Formula  Symmetry  Case  Theory  Result
LaCuCoP2  I-4m2, no. 119  lutetium at the lanthanum position, 1/5 substitution  PBEsol+DMFT  largest screened d-shell local moment in the paramagnetic phase 0.197 μB; instantaneous d-shell moment (maximum over sites) 1.367 μB
VSb2Se4  P-1, no. 2  -  PBEsol+DMFT  largest screened d-shell local moment in the paramagnetic phase 3.007 μB; instantaneous d-shell moment (maximum over sites) 3.137 μB
Cu4MnNiGe2S8  Amm2, no. 38  -  PBEsol+DMFT  largest screened d-shell local moment in the paramagnetic phase 4.341 μB; instantaneous d-shell moment (maximum over sites) 4.401 μB
HfZrVTe2Se4  P1, no. 1  -  PBEsol+DMFT  largest screened d-shell local moment in the paramagnetic phase 1.518 μB; instantaneous d-shell moment (maximum over sites) 2.216 μB; quasiparticle mass renormalisation 2.332
Mn6CN2  P-31m, no. 162  -  PBEsol+DMFT  largest screened d-shell local moment in the paramagnetic phase 2.244 μB; instantaneous d-shell moment (maximum over sites) 2.844 μB
MnFe6Ge  P-6m2, no. 187  -  PBEsol+DMFT  largest screened d-shell local moment in the paramagnetic phase 0.817 μB; instantaneous d-shell moment (maximum over sites) 2.300 μB
Ni2GaS3  Cc  (010) surface, 5.4 Å film  PBEsol+DMFT  largest screened d-shell local moment in the paramagnetic phase 0.405 μB; instantaneous d-shell moment (maximum over sites) 1.122 μB; quasiparticle mass renormalisation 1.814
CoPd  Pmma  -  PBEsol+DMFT  largest screened d-shell local moment in the paramagnetic phase 1.663 μB; instantaneous d-shell moment (maximum over sites) 1.905 μB; quasiparticle mass renormalisation 4.915
ZrMoO5  C2/c, no. 15  chlorine at the oxygen position (site 2 of 3), 1/20 substitution  PBEsol+DMFT  largest screened d-shell local moment in the paramagnetic phase 0.842 μB; instantaneous d-shell moment (maximum over sites) 1.663 μB
A15 Ta3Au  -  molybdenum at the tantalum position, 1/24 substitution  PBEsol+DMFT  largest screened d-shell local moment in the paramagnetic phase 0.219 μB; instantaneous d-shell moment (maximum over sites) 1.756 μB
Hf2MnRh(110)  P4/mmm, no. 123  8.9 Å thick  PBEsol+DMFT  largest screened d-shell local moment in the paramagnetic phase 1.997 μB; instantaneous d-shell moment (maximum over sites) 2.619 μB; quasiparticle mass renormalisation 2.554
InSb  Cmcm  Mn substituting for In (site 1 of 2), 16.7% Mn  PBEsol+DMFT  largest screened d-shell local moment in the paramagnetic phase 4.109 μB; instantaneous d-shell moment (maximum over sites) 4.169 μB